At the r2SCAN meta-GGA level, SrPbSSe [R3m] (remark: without LO-TO splitting) shows a highest-frequency Γ mode without LO–TO splitting of 205 cm-1.

According to SevenNet-l3i5 (machine-learned potential), tetragonal Sc<sub>2</sub>FeAl<sub>4</sub>Si<sub>2</sub> [#139] (remark: without LO-TO splitting) has a highest-frequency Γ mode without LO–TO splitting of 394 cm-1.

According to DFT (PBEsol), hexagonal YRu<sub>2</sub>Zn<sub>3</sub> [#191] (remark: without LO-TO splitting) has a highest-frequency Γ mode without LO–TO splitting of 284 cm-1.

At the PET-OMat-S (machine-learned potential) level, orthorhombic Zr<sub>2</sub>P<sub>2</sub>Te [#71] (remark: without LO-TO splitting) shows a highest-frequency Γ mode without LO–TO splitting of 336 cm-1.

According to MACE-MPA-0 (machine-learned potential), rhombohedral Ca<sub>3</sub>Fe<sub>2</sub>O<sub>6</sub> [#167] (remark: without LO-TO splitting) has a highest-frequency Γ mode without LO–TO splitting of 552 cm-1.

According to rVV10, monoclinic C<sub>6</sub>H<sub>3</sub>F<sub>3</sub> [#15] (remark: without LO-TO splitting) has a highest-frequency Γ mode without LO–TO splitting of 3156 cm-1.

At the DFT-LDA level, Li4HF3 [Pm-3m] (remark: without LO-TO splitting) shows a highest-frequency Γ mode without LO–TO splitting of 975 cm-1.

According to PET-OMat-S (machine-learned potential), ScAuNiGa [P63mc] (remark: without LO-TO splitting) has a highest-frequency Γ mode without LO–TO splitting of 223 cm-1.

According to DFT-LDA, tetragonal CoAg [#129] (remark: without LO-TO splitting) has a highest-frequency Γ mode without LO–TO splitting of 277 cm-1.

According to SevenNet-l3i5 (machine-learned potential), cubic BaAsO<sub>3</sub> [#225] (remark: without LO-TO splitting) has a highest-frequency Γ mode without LO–TO splitting of 655 cm-1.

According to PET-MAD-S 1.6 (machine-learned potential), tetragonal AuCu<sub>2</sub>GeTe<sub>4</sub> [#121] (remark: without LO-TO splitting) has a highest-frequency Γ mode without LO–TO splitting of 214 cm-1.

At the rVV10 level, triclinic C<sub>14</sub>H<sub>14</sub>B<sub>2</sub>N<sub>2</sub>O<sub>12</sub>Pt [#2] (under an applied pressure of 1.5 GPa) (remark: without LO-TO splitting) shows a highest-frequency Γ mode without LO–TO splitting of 3423 cm-1.

At the DFT (PBEsol) level, Hf8Ru3Ni [P4/mmm] (remark: without LO-TO splitting) shows a highest-frequency Γ mode without LO–TO splitting of 183 cm-1.

At the DFT-LDA level, HgBiP [R3m] (remark: without LO-TO splitting) shows a highest-frequency Γ mode without LO–TO splitting of 221 cm-1.

According to PET-OMat-S (machine-learned potential), orthorhombic PbCa<sub>3</sub>S<sub>4</sub> [#65] (remark: without LO-TO splitting) has a highest-frequency Γ mode without LO–TO splitting of 256 cm-1.

According to GFN1-xTB (tight binding), cubic TaIr<sub>7</sub> [#225] (remark: without LO-TO splitting) has a highest-frequency Γ mode without LO–TO splitting of 152 cm-1.

According to PET-MAD-S 1.6 (machine-learned potential), Pb2SnSiAs4 [I-4] (remark: without LO-TO splitting) has a highest-frequency Γ mode without LO–TO splitting of 385 cm-1.

At the DFT (PBEsol) level, cubic NbCu<sub>3</sub> [#221] (remark: without LO-TO splitting) shows a highest-frequency Γ mode without LO–TO splitting of 197 cm-1.

According to r2SCAN meta-GGA, tetragonal MnFeAu<sub>4</sub>Ga<sub>2</sub> [#123] (remark: without LO-TO splitting) has a highest-frequency Γ mode without LO–TO splitting of 187 cm-1.

According to EAM (force field), tetragonal TaCo<sub>2</sub>Al<sub>5</sub> [#139] (remark: doubtful: it relaxed to a cell whose proportions differ from the given one's by over 8%; without LO-TO splitting) has a highest-frequency Γ mode without LO–TO splitting of 303 cm-1.

At the PET-OMAD-S+D3(BJ) (machine-learned potential) level, monoclinic C<sub>5</sub>H<sub>6</sub>O<sub>2</sub> [#14] (under an applied pressure of 4.5 GPa) (remark: without LO-TO splitting) shows a highest-frequency Γ mode without LO–TO splitting of 3154 cm-1.

According to PET-OMat-S (machine-learned potential), CrNi2AuN [P4/mmm] (remark: not the ground state; without LO-TO splitting) has a highest-frequency Γ mode without LO–TO splitting of 516 cm-1.

According to PET-OMat-S (machine-learned potential), monoclinic PdAgF<sub>4</sub> [#12] (remark: without LO-TO splitting) has a highest-frequency Γ mode without LO–TO splitting of 489 cm-1.

At the SevenNet-0 (machine-learned potential) level, monoclinic Ti<sub>5</sub>VC<sub>6</sub> [#12] (remark: without LO-TO splitting) shows a highest-frequency Γ mode without LO–TO splitting of 702 cm-1.